Computed values

compound  symmetry  system  theory  result
CsSr2PaO5  Immm  -  r2SCAN meta-GGA  ⟨V$_{Bader}$⟩(Cs) 33.8 Å^3; ⟨V$_{Bader}$⟩(Sr) 18.1 Å^3; ⟨V$_{Bader}$⟩(Pa) 15.4 Å^3; ⟨V$_{Bader}$⟩(O) 16.8 Å^3
BaZnOS  Cmcm  -  r2SCAN meta-GGA  Ba 5p orbital occupancy per atom 5.9; mean energy of the filled barium 5p states measured from the valence band edge -11.79 eV; Zn 3d orbital occupancy per atom 9.9; mean energy of the filled zinc 3d states measured from the valence band edge -5.82 eV; O 2p orbital occupancy per atom 5.4; mean energy of the filled oxygen 2p states measured from the valence band edge -2.22 eV
Ti$_{6}$ZnSn  #187  -  r2SCAN meta-GGA  reflectance at 450 nm 52 %; reflectance at 550 nm 55 %; reflectance at 633 nm 58 %; reflectance at 650 nm 57 %
CrV$_{2}$O$_{6}$  #2  -  HSE06 hybrid DFT  theoretical minimum direct band gap 2.84 eV
C$_{11}$H$_{13}$NO$_{3}$  #2  -  r²SCAN+rVV10  average C Bader charge 0.30 e; average H Bader charge 0.13 e; average O Bader charge -1.25 e; average N Bader charge -1.34 e
BaEuAg$_{2}$  #31  -  r2SCAN meta-GGA  Drude plasma energy ħΩ_p 2.62 eV; rms band velocity at the Fermi level 3.61 ×10⁵ m/s; ρ·λ 27.7 ×10⁻¹⁶ Ω m²; lowest plasma frequency ω$_{p}$ 2.43 eV; ω$_{p}$,max 2.95 eV; resistivity scaling figure of merit ρλ for the best axis 22.2 ×10⁻¹⁶ Ω m²
Ba$_{3}$Ta$_{2}$O$_{7}$  #139  -  r2SCAN meta-GGA  elastic shear modulus 70.8 GPa; elastic modulus 183 GPa; Poisson ratio 0.29; calculated density 8.15 g/cc; bulk modulus −V(∂P/∂V) 147 GPa; universal elastic anisotropy index 0.53
beta-Li$_{3}$PO$_{4}$  -  -  r2SCAN meta-GGA  V$_{zz}$(P) 0.105 ×10²¹ V/m²; EFG asymmetry parameter η at the P site 0.56
Cs$_{2}$OsOCl$_{5}$  #107  -  r²SCAN+rVV10 shifted to the HSE06 gap  refractive index perpendicular to the c axis at 589 nm 1.92; refractive index n in the crystallographic c direction at λ = 589 nm 1.90
Rb$_{2}$Zn$_{2}$Si$_{8}$O$_{19}$  #5  -  r2SCAN meta-GGA  Zn quadrupolar coupling constant C$_{Q}$ (absolute value) 15.9 MHz; frequency of the uppermost Zn NQR line 4.53 MHz
Ni$_{2}$Rh$_{3}$Ir  #123  -  r2SCAN meta-GGA  average Ni Bader charge 0.19 e; average Rh Bader charge -0.10 e; average Ir Bader charge -0.06 e
RbLiNpBr5  C2/c  -  r²SCAN+U  ⟨V$_{Bader}$⟩(Rb) 31.0 Å^3; ⟨V$_{Bader}$⟩(Li) 4.0 Å^3; ⟨V$_{Bader}$⟩(Np) 22.2 Å^3; ⟨V$_{Bader}$⟩(Br) 45.3 Å^3
Ca$_{2}$CoNi$_{3}$Ge$_{4}$  #115  -  r2SCAN meta-GGA  average Ca Bader charge 1.40 e; average Co Bader charge -0.15 e; average Ni Bader charge -0.46 e; average Ge Bader charge -0.32 e
TiI2Cl  #63  -  r²SCAN+U+rVV10  mean atomic volume 33 Å³ per atom
Sr2Zn2Si  C2/m  -  r2SCAN meta-GGA  real part of the dielectric constant at a wavelength of 633 nm -0.27; imaginary dielectric function ε$_{2}$(633 nm) 15
MgGaSn4  P21/c  -  r2SCAN meta-GGA  NN Ga–Sn separation 2.90 Å; closest Sn–Sn contact distance 3.00 Å; NN Mg–Sn separation 3.04 Å
FeRhIrPd  #99  Ir-193 Moessbauer spectrometry  r2SCAN meta-GGA  isomer shift at Ir nuclei with respect to a metallic Ir absorber 0.65 mm/s
CaLa$_{2}$Sn$_{5}$  #63  -  r2SCAN meta-GGA  ε″ (interband, 0.5 eV) 52; ε″ (interband, 0.75 eV) 41; ε″ (interband, 1 eV) 35; ε″ (interband, 1.25 eV) 32; ε″ (interband, 1.5 eV) 33; ε″ (interband, 2 eV) 25
CsFePuCl$_{6}$  #5  -  r²SCAN+U  ⟨V$_{Bader}$⟩(Cs) 39.7 Å^3; ⟨V$_{Bader}$⟩(Fe) 11.2 Å^3; ⟨V$_{Bader}$⟩(Pu) 20.7 Å^3; ⟨V$_{Bader}$⟩(Cl) 33.7 Å^3
Ti$_{3}$Ni$_{4}$Zn$_{2}$  #164  -  r2SCAN meta-GGA  Ti 3d orbital occupancy per atom 3.1; DOS-weighted average of E − E$_{F}$ over occupied Ti 3d states -2.14 eV; Ni 3d orbital occupancy per atom 8.9; DOS-weighted average of E − E$_{F}$ over occupied Ni 3d states -2.33 eV; Zn 3d orbital occupancy per atom 9.9; DOS-weighted average of E − E$_{F}$ over occupied Zn 3d states -7.28 eV
V$_{12}$AlAs$_{3}$  #47  -  r2SCAN meta-GGA  V 3d projected DOS at the Fermi level (states/eV per V atom) 1.31; Al 3p projected DOS at the Fermi level (states/eV per Al atom) 0.32; As 4s projected DOS at the Fermi level (states/eV per As atom) 0.009; As 4p projected DOS at the Fermi level (states/eV per As atom) 0.070
CaAl$_{2}$F$_{8}$  #15  -  r2SCAN meta-GGA  NN Al–F separation 1.72 Å; NN Ca–F separation 2.19 Å
TaFe$_{5}$  #216  -  r2SCAN meta-GGA  K$_{0}$ 182 GPa
CsGaAsH  #156  -  HSE06 hybrid DFT  theoretical electronic band gap 1.7 eV